At the r2SCAN+rVV10 level, an N atom (bonded to 3 F, and to Ni of the surface) of intact adsorbed NF3 on bare NiSi(010), in the setting Pnma, whose b is the shortest axis (coverage 0.89 per nm²) (remark: the thin slab distorts; the surface is metastable, as it has a lower form; at best metastable, as a reacted form is lower) shows a minimum bond distance r_min(N–F) of 1.38 Å, a longest N-F bond distance of 1.39 Å, an adsorbate–surface N–Ni bond length of 2.04 Å and a vertical distance above the highest heavy atom of the adsorbate-free surface of 2.2 Å.
According to r²SCAN, Li migration by the interstitial mechanism in zinc-blende AlAs in F-43m (path: the lowest for long-range travel, charge +1) (remark: not checked against measurements) has a lowest principal value of the elastic dipole difference, saddle point minus orientation-averaged ground state (positive = expansive) of -0.7 eV, a middle eigenvalue of ΔP = P_saddle − ⟨P_ground state⟩, with ⟨ ⟩ the average over orientations (positive for lattice expansion) of 2.0 eV and a highest principal value of the activation elastic dipole tensor (saddle point minus orientation-averaged ground state, positive for expansion) of 2.0 eV.
According to r2SCAN on r2SCAN+rVV10 geometries, a C atom (bonded to 3 H and N; one of 8 alike) of intact adsorbed Hf(NMe2)4 on bare amorphous InGaZnO4 (coverage 0.86 per nm²) (remark: one small patch, and a learned potential made the glass; partly dissociated, with a bond stretched by over 18%) has a C Bader charge (ground state) of 0.41 e, a Q_Bader of C (final state, incl. core-hole charge) of -0.73 e, an adsorbate's uptake of Bader electrons in response to core ionisation (overstates the charge transfer) of 0.20 and an initial-state C 1s CLS range over like atoms (max − min) of 0.67 eV.
At the transition-state theory on optB88-vdW//r2SCAN+rVV10 level, the reaction O-H* + Mo(NtBu)2(NMe2)2 → O-Mo(NtBu)2(NMe2)* + HNMe2 (Mo(NtBu)2(NMe2)2 = bis(tert-butylimido)bis(dimethylamido)molybdenum) at a full inhibitor layer of butylphosphonic acid (bound by BuPO3H2 + OH* → PC4H10O3* + H2O; 3.4 per nm²) on amorphous SiO₂ with 4.1×10¹⁴ OH/cm² (supercell area 1.45 nm², p_gas = 10 Pa) (remark: not checked against measurements; from a constrained structure, not a true saddle; one patch of a glass that a learned potential made; the slab has a lower form; with estimated vibrations) shows a lg(k/s⁻¹) for the reaction starting from the adsorbed state, 250 °C of -40.7.
At the LC-ωPBE-D3(BJ)/SMD//B3LYP-D4 level, H₃PO₄-promoted Si–O bond cleavage by water in the tin silicate cluster Si(OH)₃-OSn(OH)₃ in aqueous solution (with 3 extra explicit water molecules and 1 M etchant, via an associative route) (remark: this method missed its lab check; includes the metal's uptake of water; the metal may hold too few waters; forms with a further bridge, which can be much lower, were left out) shows a Gibbs energy change ΔG for forming the prereaction complex from the separated reactants at 25 °C of -40.7 kJ mol⁻¹, a ΔG‡(TS1) vs. separated reactants (Si–O formation, 25 °C) of 23.5 kJ mol⁻¹, a free energy of intermediate 1 (adduct) at 25 °C with respect to the separated reactants of 11.9 kJ mol⁻¹, a ΔG‡(TS2, H transfer) measured from the separated reactants at 25 °C of 15.6 kJ mol⁻¹, a ΔG(separated reactants → adduct Int2) at 25 °C of 16.8 kJ mol⁻¹ and an Int3 adduct free energy vs. free reactants (25 °C) of 0.6 kJ mol⁻¹.
According to GGA-PBEsol, TiSi₂ (Strukturbericht C54), (113) twin boundary, Ti on Si site (one antisite atom per 0.72 nm², with a the shortest axis and c the longest) (remark: not checked against measurements; the fracture surfaces are metastable) has an antisite-induced change in the ideal work of separation, per antisite atom, in the Rice-Wang model (negative if cohesion is weakened), antisite atom at the lowest-energy site on either fracture surface of -0.18 eV.
At the transition-state theory on optB88-vdW//r2SCAN+rVV10 (no better than guessing on published processes) level, the initial uptake of bis(ethylcyclopentadienyl)ruthenium after the inhibitor trimethoxy(propyl)silane (100 Pa; a layer with a one-molecule gap in each cell wherever it stays) on bare Ru(0001) versus hydroxylated monoclinic ZrO₂(1̄11), with 4.5 bridging OH per nm² (10 Pa precursor partial pressure) (remark: r2SCAN+rVV10 missed its lab check on sticking probabilities; first steps on ideal surfaces, not a film's selectivity; the limits are for a further step that takes 1 s or no time; this approach missed its lab check on selectivity; uptake on ZrO2 may be too low) shows a minimum log10 ratio of the uptake rate on Ru(0001) to that on ZrO₂ at 150 °C of 0.0 and an upper bound for the uptake rate on Ru(0001) relative to that on ZrO₂, as log10, at 150 °C of 24.2.
At the HSE06 level, Si-site Pt in β-silicon nitride shows a ZPL (h⁺ capture at q = -2) of 3.22 eV, a relaxation energy for hole capture in charge state -2 of 0.91 eV, an average vibrational quantum for hole capture by a center of charge -2 of 72 meV, a Huang–Rhys factor S (lower bound, hole capture, q = -2) of 12.7, a ΔE_b (classical, nonradiative hole capture, q = -2) of 1.45 eV and a vertical emission energy for radiative hole capture by the -2 state of 2.30 eV.
At the rev-vdW-DF2 level, the reaction HCl* → Cl* + H* on N-terminated ε-TaN(10-11) (remark: this method missed its lab check; no saddle, as the path falls straight to the products; a reactant or product has no intact minimum) shows an apparent barrier along the proposed path, referenced to the gas-phase reactant of -0.92 eV.
At the r2SCAN+rVV10 on r2SCAN geometries level, an additional copper atom in the amorphous As₂Se₃ matrix (charge q = +1, E_F − E_VBM = E_g/2, mean of the per-cell minimum-energy sites) (remark: not checked against measurements; a learned potential made the glass; the guest binds to a flaw of the glass in some cells) shows an E_sol (ref. bulk Cu) of -0.03 eV and an insertion energy relative to an isolated Cu atom of -4.17 eV.
At the r²SCAN level, an O atom (bonded to 2 In and 1 Zn; 3.51 Å from the defect) at interstitial H (charge +1; as a hydroxyl; nearest metals In at 2.3 Å, Zn at 2.5 Å, In at 2.6 Å, Zn at 3.0 Å and In at 3.1 Å) in amorphous phase of In-Ga-Zn-O with 2:1:3 cation stoichiometry (remark: such values missed their lab check; a learned potential made the glass) shows a ¹⁷O quadrupole coupling C_Q (eQV_zz/h) of 4.83 MHz and a η_Q of 0.48.
At the ωB97M-V//ωB97X-D3(BJ) level, the gas-phase conversion of WCl₆ to W(HCOO)Cl₅ via protonolysis by HCOOH with release of HCl (remark: this method missed its lab check on activation energies; part of the path wasn't followed, so the barrier may be higher) shows a ΔH‡ (298 K, singlet path, vs. separated reactants) of 79.9 kJ mol⁻¹.